DFT results

HSE06 (relaxed in HSE06) gives amorphous InGaZnO₄ (quenching rate = 3 K/ps) containing one interstitial O₂ molecule (remark: a learned potential made the glass; not checked against measurements, and a related check on crystals missed) a σ[ε(0/-2)] across void-adjacent sites of 0.20 eV, a σ[ε(0/-1)] across void-adjacent sites of 0.23 eV and a σ[ε(-1/-2)] across void-adjacent sites of 0.23 eV.